Calculations on a Ga atom (bonded to 4 O; 3.30 Å from the defect) at interstitial H (charge -1; as a hydroxyl; nearest metals In at 2.4 Å, Ga at 2.6 Å, In at 2.8 Å, Ga at 3.1 Å and Ga at 3.3 Å) in amorphous ternary oxide containing indium and gallium in a mole ratio of 1 to 1 with DFT-r2SCAN (remark: such values missed their lab check; a learned potential made the glass; metals trap two of the electrons, and in HSE06 such forms are almost never as stable as charge +1) yield a quadrupole interaction constant C_Q of the ⁷¹Ga nucleus of 21.3 MHz and an asymmetry η_Q of the quadrupole coupling tensor of 0.46.
With DFT-r2SCAN, we obtain for a Ga atom (bonded to 4 O at 1.80 to 1.90 Å) (the 3rd highest in coupling of 5 such) in amorphous ternary oxide containing indium and gallium in a mole ratio of 1 to 2 (quenched sample no. 6, free of defects) (remark: such values missed their lab check; a learned potential made the glass) a quadrupole interaction constant C_Q of the ⁷¹Ga nucleus of 9.4 MHz and an asymmetry η_Q of the quadrupole coupling tensor of 0.07.
With DFT-r2SCAN, we obtain for a Ga atom (bonded to 4 O; 2.38 Å from the defect) at interstitial H (charge +1; as a hydroxyl; nearest metals Ga at 2.4 Å, Zn at 2.6 Å, Zn at 2.6 Å, Ga at 2.6 Å and Zn at 2.7 Å) in amorphous Ga-Zn oxide (Ga:Zn = 1:1) (remark: such values missed their lab check; a learned potential made the glass) a quadrupole interaction constant C_Q of the ⁷¹Ga nucleus of -8.8 MHz and an asymmetry η_Q of the quadrupole coupling tensor of 0.49.
With HSE06 on r2SCAN geometries, we obtain for a Ga atom (bonded to 4 O; to 5 O without the defect; 2.42 Å from the defect) at an O vacancy (charge +2; the missing O was bonded to 3 Ga and 1 Zn; nearest metals Zn at 2.3 Å, Ga at 2.4 Å, Ga at 2.5 Å, Ga at 2.6 Å and Ga at 3.2 Å) in amorphous ternary oxide containing gallium and zinc in a mole ratio of 5 to 1 (remark: such values missed their lab check; a learned potential made the glass; includes a lasting rearrangement of the glass) a quadrupole interaction constant C_Q of the ⁷¹Ga nucleus of 26.0 MHz.
Calculations on a Ga atom (with a share of the trapped electrons; neighbours O at 1.85, 1.90 and 1.90 Å; nearest metal Ga at 2.43 Å; 1.11 Å from the defect) at an O vacancy (charge 0; the missing O was bonded to 1 In and 2 Ga; nearest metals Ga at 1.1 Å, Ga at 1.7 Å, In at 2.6 Å, In at 3.0 Å and Zn at 3.3 Å) in amorphous multicomponent oxide with In, Ga and Zn cations in a mole ratio of 2:1:1 with HSE06 on r2SCAN geometries (remark: such values missed their lab check; a learned potential made the glass) yield a quadrupole interaction constant C_Q of the ⁷¹Ga nucleus of 27.8 MHz and an asymmetry η_Q of the quadrupole coupling tensor of 0.64.
Calculations on a Ga atom (bonded to 4 O; 3.50 Å from the defect) at interstitial H (charge -1; as a hydroxyl; nearest metals Ga at 2.5 Å, Zn at 2.5 Å, Zn at 2.5 Å, Ga at 3.0 Å and Ga at 3.0 Å) in amorphous ternary oxide containing gallium and zinc in a mole ratio of 2 to 1 with HSE06 on r2SCAN geometries (remark: such values missed their lab check; a learned potential made the glass; metals trap two of the electrons; includes a lasting rearrangement of the glass) yield a quadrupole interaction constant C_Q of the ⁷¹Ga nucleus of -12.9 MHz.
With DFT-r2SCAN, we obtain for a Ga atom (bonded to 4 O at 1.84 to 1.87 Å) (the higher in coupling of 2 such) in amorphous multicomponent oxide with In, Ga and Zn cations in a mole ratio of 1:2:1 (quenched sample no. 7, free of defects) (remark: such values missed their lab check; a learned potential made the glass) a quadrupole interaction constant C_Q of the ⁷¹Ga nucleus of 11.3 MHz and an asymmetry η_Q of the quadrupole coupling tensor of 0.46.
Calculations on a Ga atom (with a share of the trapped electrons; neighbours O at 1.86, 1.88 and 1.91 Å; nearest metal Ga at 2.38 Å; 1.92 Å from the defect) at an O vacancy holding one H (charge -1; as H on metal; the missing O was bonded to 3 Ga; nearest metals Ga at 1.4 Å, Ga at 1.9 Å, Ga at 2.0 Å, Ga at 3.2 Å and Ga at 3.5 Å) in amorphous ternary oxide containing indium and gallium in a mole ratio of 1 to 5 with HSE06 on r2SCAN geometries (remark: such values missed their lab check; a learned potential made the glass; metals trap two of the electrons, and in HSE06 such forms are almost never as stable as charge +1) yield a quadrupole interaction constant C_Q of the ⁷¹Ga nucleus of -30.6 MHz and an asymmetry η_Q of the quadrupole coupling tensor of 0.50.
With LAK on r2SCAN geometries, we obtain for a Ga atom (bonded to 5 O; 3.56 Å from the defect) at interstitial H (charge -1; as H on metal; nearest metals In at 1.8 Å, In at 2.3 Å, In at 2.7 Å, In at 3.0 Å and Ga at 3.2 Å) in amorphous In-Ga-Zn oxide (In:Ga:Zn = 3:1:1) (remark: such values missed their lab check; a learned potential made the glass; usually not the lowest form at this charge) a quadrupole interaction constant C_Q of the ⁷¹Ga nucleus of -23.6 MHz.
Calculations on a Ga atom (bonded to 4 O; 2.92 Å from the defect) at interstitial H (charge -1; as H on metal; nearest metals Ga at 1.5 Å, Ga at 2.2 Å, Ga at 2.7 Å, Ga at 2.8 Å and Ga at 2.9 Å) in a-Ga₂O₃ with DFT-r2SCAN (remark: such values missed their lab check; a learned potential made the glass; usually not the lowest form at this charge) yield a quadrupole interaction constant C_Q of the ⁷¹Ga nucleus of 38.4 MHz and an asymmetry η_Q of the quadrupole coupling tensor of 0.57.
Calculations on a Ga atom (bonded to 4 O at 1.79 to 1.88 Å) in amorphous In-Ga-Zn oxide (In:Ga:Zn = 2:1:3) (defect-free, quenched sample 3) with DFT-r2SCAN (remark: such values missed their lab check; a learned potential made the glass) yield a quadrupole interaction constant C_Q of the ⁷¹Ga nucleus of -12.9 MHz and an asymmetry η_Q of the quadrupole coupling tensor of 0.89.
Calculations on a Ga atom (bonded to 5 O; 3.48 Å from the defect) at an O vacancy with one H 2.3 Å away (charge -1; as H on metal; the missing O was bonded to 2 In and 2 Ga; the metals nearest to the vacant site are In at 1.8 Å, Ga at 2.2 Å, In at 2.4 Å, Ga at 2.4 Å and In at 2.8 Å) in amorphous In-Ga-Zn oxide (In:Ga:Zn = 3:2:1) with HSE06 on r2SCAN geometries (remark: such values missed their lab check; a learned potential made the glass; metals trap two of the electrons, and in HSE06 such forms are almost never as stable as charge +1; the sign means little, as η is near 1) yield a quadrupole interaction constant C_Q of the ⁷¹Ga nucleus of -20.7 MHz.
With HSE06 on r2SCAN geometries, we obtain for a Ga atom (bonded to 4 O; 2.47 Å from the defect) at an O vacancy with one H 2.9 Å away (charge -1; as H on metal; the missing O was bonded to 3 In; the metals nearest to the vacant site are In at 1.9 Å, In at 1.9 Å, In at 2.0 Å, Zn at 2.9 Å and Ga at 3.5 Å) in InGaZnO₄ (amorphous, quench rate = 3 K/ps) (remark: such values missed their lab check; a learned potential made the glass; metals trap two of the electrons, and in HSE06 such forms are almost never as stable as charge +1; includes a lasting rearrangement of the glass) a quadrupole interaction constant C_Q of the ⁷¹Ga nucleus of 27.8 MHz.
Calculations on a Ga atom (bonded to 5 O; 3.63 Å from the defect) at an O vacancy holding one H (charge -1; as H on metal; the missing O was bonded to 2 In and 1 Ga; nearest metals Ga at 1.6 Å, In at 1.9 Å, In at 2.4 Å, In at 3.1 Å and Ga at 3.1 Å) in amorphous ternary oxide containing indium and gallium in a mole ratio of 2 to 1 with HSE06 on r2SCAN geometries (remark: such values missed their lab check; a learned potential made the glass; metals trap two of the electrons, and in HSE06 such forms are almost never as stable as charge +1; the sign means little, as η is near 1) yield a quadrupole interaction constant C_Q of the ⁷¹Ga nucleus of 22.1 MHz.
Calculations on a Ga atom (bonded to 4 O; 2.77 Å from the defect) at an O vacancy holding two H (charge +2; as one H on metal and a hydroxyl; the missing O was bonded to 2 Ga and 1 Zn; nearest metals Ga at 1.8 Å, Ga at 1.9 Å, Zn at 2.6 Å, Ga at 2.9 Å and Ga at 3.7 Å) in amorphous In-Ga-Zn oxide (In:Ga:Zn = 1:4:1) with LAK on r2SCAN geometries (remark: such values missed their lab check; a learned potential made the glass) yield a quadrupole interaction constant C_Q of the ⁷¹Ga nucleus of -18.2 MHz.
Calculations on a Ga atom (bonded to 5 O; 3.82 Å from the defect) at an O vacancy with one H 3.4 Å away (charge -1; as H on metal; the missing O was bonded to 1 Ga and 2 Zn; the metals nearest to the vacant site are Zn at 1.6 Å, Zn at 1.7 Å, Zn at 2.1 Å, Zn at 2.2 Å and Zn at 3.3 Å) in amorphous In-Ga-Zn oxide (In:Ga:Zn = 1:1:4) with HSE06 on r2SCAN geometries (remark: such values missed their lab check; a learned potential made the glass; it may ionize in a larger cell; metals trap two of the electrons, and in HSE06 such forms are almost never as stable as charge +1; includes a lasting rearrangement of the glass) yield a quadrupole interaction constant C_Q of the ⁷¹Ga nucleus of 11.5 MHz.
With DFT-r2SCAN, we obtain for a Ga atom (bonded to 5 O at 1.88 to 2.04 Å) in amorphous ternary oxide containing indium and gallium in a mole ratio of 3 to 1 (quenched sample no. 6, free of defects) (remark: such values missed their lab check; a learned potential made the glass) a quadrupole interaction constant C_Q of the ⁷¹Ga nucleus of 8.5 MHz and an asymmetry η_Q of the quadrupole coupling tensor of 0.82.
With LAK on r2SCAN geometries, we obtain for a Ga atom (bonded to 5 O; 3.25 Å from the defect) at interstitial H (charge -1; as H on metal; nearest metals In at 1.9 Å, In at 2.0 Å, Ga at 3.0 Å, Ga at 3.2 Å and In at 3.4 Å) in amorphous multicomponent oxide with In, Ga and Zn cations in a mole ratio of 2:3:1 (remark: such values missed their lab check; a learned potential made the glass; the structure isn't a minimum in HSE06; usually not the lowest form at this charge) a quadrupole interaction constant C_Q of the ⁷¹Ga nucleus of -13.5 MHz.
With DFT-r2SCAN, we obtain for a Ga atom (bonded to 4 O; 2.70 Å from the defect) at interstitial H (charge +1; as a hydroxyl; nearest metals Ga at 2.4 Å, Zn at 2.5 Å, Ga at 2.7 Å, Zn at 2.8 Å and In at 2.9 Å) in amorphous In-Ga-Zn oxide (In:Ga:Zn = 1:1:2) (remark: such values missed their lab check; a learned potential made the glass) a quadrupole interaction constant C_Q of the ⁷¹Ga nucleus of 14.3 MHz and an asymmetry η_Q of the quadrupole coupling tensor of 0.28.